Simulation summary

Ta4Os (I4/m), (310) surface by r2SCAN meta-GGA → surface energy per unit area 2.81 J/m2
Bi1 Sc2 Te1(101̄1) surface (P6₃/mmc) by r2SCAN meta-GGA → surface energy per unit area 0.72 J/m2
Pt3 Te8(022̄1) surface (R3̄) by r2SCAN+rVV10 → surface energy per unit area 0.52 J/m2
TcIr2 (Cmcm), (131) surface by r2SCAN meta-GGA → surface energy per unit area 3.16 J/m2
Bi1 Pt1 Sb1(110) surface (P2₁3) by r2SCAN+rVV10 → surface energy per unit area 1.09 J/m2
Be1 Rh2 V1(110) surface (Fm3̄m) by r2SCAN meta-GGA → surface energy per unit area 2.15 J/m2
Pd1 Si1 Zr4(221) surface (P4/mcc) by r2SCAN meta-GGA → surface energy per unit area 1.97 J/m2
Al10 O16 Zn1(203̄) surface (Cm) by r2SCAN meta-GGA (remark: may be polar) → surface energy per unit area 1.83 J/m2
ScAgSn (P-62m), (11-22) surface by r2SCAN meta-GGA → surface energy per unit area 1.20 J/m2
Sc3GaO (Pm-3m), (111) surface by r2SCAN+rVV10 → surface energy per unit area 1.58 J/m2
In2 O5 Ti1(013) surface (Pnma) by r2SCAN meta-GGA → surface energy per unit area 1.09 J/m2
CdGeN2 (Pmc21), (010) surface by r2SCAN meta-GGA → surface energy per unit area 1.16 J/m2
C1 Ge6 Nb10(101̄0) surface (P3̄1m) by r2SCAN meta-GGA → surface energy per unit area 2.00 J/m2
In1 La1 O1(100) surface (P4/nmm) by r2SCAN meta-GGA → surface energy per unit area 0.66 J/m2
Ag1 Bi3 Pd12(112) surface (P4/mmm) by r2SCAN meta-GGA → surface energy per unit area 1.19 J/m2
MnAlCl6 (C2), (100) surface by r2SCAN+rVV10 → surface energy per unit area 0.23 J/m2
Ba1 O12 Sr3 Ti4(001) surface (P4/mmm) by r2SCAN meta-GGA → surface energy per unit area 1.10 J/m2
Al3 N1 Zr5(213̄1) surface (P6₃/mcm) by r2SCAN meta-GGA → surface energy per unit area 1.91 J/m2
chalcopyrite ZnGeAs₂(102) surface (I4̄2d) by r2SCAN meta-GGA → surface energy per unit area 0.74 J/m2
Na2CdCl4 (Pbam), (101) surface by r2SCAN meta-GGA → surface energy per unit area 0.25 J/m2
As8 Cd1 Ge16 P24 Zn15(110) surface (P1) by r2SCAN meta-GGA → surface energy per unit area 0.86 J/m2
B2 Co2 Zr1(001) surface (I4/mmm), no spin by r2SCAN meta-GGA → surface energy per unit area 2.67 J/m2
LaPt (Cmcm), (111) surface by r2SCAN+rVV10 → surface energy per unit area 1.10 J/m2
Mo3 Si3 W2(141) surface (Ibam) by r2SCAN meta-GGA → surface energy per unit area 2.59 J/m2
Cu1 Ni1 Sc1(011) surface (Imma), no spin by r2SCAN meta-GGA → surface energy per unit area 1.82 J/m2
BaP10 (Cmc21), (021) surface by r2SCAN meta-GGA (remark: may be polar) → surface energy per unit area 0.43 J/m2
Sc3Ge7 (Cmmm), (010) surface by r2SCAN+rVV10 → surface energy per unit area 1.05 J/m2
MgZnSe2 (P-4m2), (001) surface by r2SCAN+rVV10 → surface energy per unit area 0.66 J/m2
Ir1 Mn3 Zr2(112̄0) surface (R3̄m) by r2SCAN meta-GGA → surface energy per unit area 2.12 J/m2
Br4 Li1 Te1(100) surface (Cccm) by r2SCAN+rVV10 → surface energy per unit area 0.25 J/m2
Ba1 Br3 Cu1(100) surface (P2₁/c) by r2SCAN+rVV10 → surface energy per unit area 0.23 J/m2
Ag1 Bi24 Se24 Te23(001) surface (P1) by r2SCAN+rVV10 → surface energy per unit area 0.32 J/m2